{"formula": "AlIn2P3", "sg": "P3m1", "case": "Se at the P position (SeP) (site 2 of 6), 16.7% Se substitution", "xc": "r²SCAN", "lattice constant a [Å]": 4.072, "lattice constant c [Å]": 20.80, "mean distance from the doped site to its 4 nearest neighbours [Å]": 2.693, "change in volume per atom [%]": 4.040}
{"formula": "ordered PtS0.5Se0.5", "sg": "P-4m2", "xc": "DD-PBE0", "theoretical widest gap near the Fermi level [eV]": 0.690, "theoretical gap between filled and empty levels [eV]": 0.690}
{"formula": "Au2NiMg4", "sg": "R-3m", "case": "neutral Au on the Ni site (AuNi), 28-site supercell", "xc": "r²SCAN", "mean outward shift of the defect site's first shell of neighbours [Å]": 0.039, "largest shift of a host atom [Å]": 0.043}
{"formula": "AuPd2V (11-20)", "sg": "R3m", "case": "slab thickness = 4.1 Å", "xc": "HSE06", "work function [eV]": 4.53}
{"formula": "TiCu3", "sg": "P63/mmc", "case": "Zn substituting for Cu, 1 in 18", "xc": "MACE-MPA-0 (machine-learned potential)", "substitution energy [eV]": -0.18}
{"formula": "Al4CuPt3Ca2", "sg": "P-4m2", "case": "neutral missing Ca atom (VCa), 30-atom cell, chemical potentials of the pure elements", "xc": "r²SCAN", "defect formation energy [eV]": 3.28}
{"formula": "Ag4Al7", "sg": "C2/m", "case": "(100) surface, 9.1 Å film", "xc": "r²SCAN", "work function [eV]": 3.92}
{"formula": "TiAg2Al9", "sg": "P4/mmm", "case": "Au substituting for Ag, 1 in 8", "xc": "r2SCAN+rVV10", "remark": "doubtful: it includes the strain energy of another functional's geometry", "substitution energy [eV]": -0.69}
{"formula": "SnSi4C2Ge3", "sg": "Imm2", "case": "(100) surface, 3.5 Å film", "xc": "GAM", "electron affinity [eV]": 3.80}
{"formula": "stannite Cu2CdGeSe4", "sg": "I-42m", "xc": "r²SCAN", "theoretical gap between filled and empty levels [eV]": 0.156}
{"formula": "ordered ScAs0.5Sb0.5 (11-20)", "sg": "R-3m", "case": "slab thickness = 5.9 Å", "xc": "r²SCAN", "mean distance to the nearest neighbour [Å]": 2.762, "distance between the film's outermost nuclei [Å]": 4.540, "shortest distance between two atoms [Å]": 2.668}
{"formula": "GaV2C", "sg": "P6_3/mmc", "xc": "LDA", "density of states within about 0.4 eV of the Fermi level [states/eV per atom]": 0.578}
{"formula": "Al6Co5Ru", "sg": "C2/m", "case": "Ni at the Co position (NiCo) (site 1 of 3), on 1 of 15 sublattice sites", "xc": "HSE06", "density of states within about 0.4 eV of the Fermi level [states/eV per atom]": 0.130}
{"formula": "Zr4SnS8", "sg": "R-3m", "case": "neutral Zr interstitial, 26-atom cell, from the pure elements", "xc": "GGA-PBEsol", "defect formation energy [eV]": -1.34}
{"formula": "Pt3Nb", "sg": "Pmmn", "case": "Pd at the Pt position (PdPt) (site 2 of 2), on 1 of 24 sublattice sites", "xc": "GGA-PBEsol", "substitution energy [eV]": 0.22}
{"formula": "H2MnAsO5", "sg": "C2/c", "case": "neutral Li interstitial, 36-atom cell, from the pure elements", "xc": "vdW-DF2", "remark": "not the ground state; doubtful: it includes the strain energy of another functional's geometry", "defect formation energy [eV]": -2.20}
{"formula": "Zn2BaSb2 (010)", "sg": "Pnma", "case": "slab thickness = 9.0 Å", "xc": "r²SCAN", "ionization energy [eV]": 3.87}
{"formula": "Nb2Mo2WAl", "sg": "Cm", "xc": "revTPSS", "theoretical band gap [eV]": 0.00}
{"formula": "Cu4Zr3Sc (110)", "sg": "P4/mmm", "case": "slab thickness = 9.1 Å", "xc": "r2SCAN+SOC", "remark": "doubtful: it includes the strain energy of another functional's geometry", "surface energy [J/m2]": 1.55}
{"formula": "Ir3Mn (111)", "sg": "Pm-3m", "case": "slab thickness = 8.7 Å", "xc": "GGA-PBEsol", "density of states within about 0.2 eV of the Fermi level [states/eV per atom]": 1.141, "spin polarisation near the Fermi level [%]": 13.39, "largest spin moment on one atom [μB]": 3.141}
{"formula": "In4N3As", "sg": "Pmm2", "case": "Ge at the In position (GeIn) (next to 2 N), on 1 of 16 sublattice sites", "xc": "r2SCAN+SOC", "remark": "doubtful: it includes the strain energy of another functional's geometry", "substitution energy [eV]": 0.53}
{"formula": "SnIrNb6", "sg": "Pm-3", "case": "Ga at the Sn position (GaSn), on 1 of 4 sublattice sites", "xc": "LAK", "density of states within about 0.4 eV of the Fermi level [states/eV per atom]": 0.901}
{"formula": "Y2CS", "sg": "R-3m", "case": "neutral C on the S site (CS), 28-atom cell, chemical potentials of the pure elements", "xc": "r2SCAN+D3(BJ)-ATM+SOC", "defect formation energy [eV]": 6.79}
{"formula": "Au4Pd3TiSc", "sg": "Cm", "xc": "HSE12", "volume [Å³/atom]": 16.4}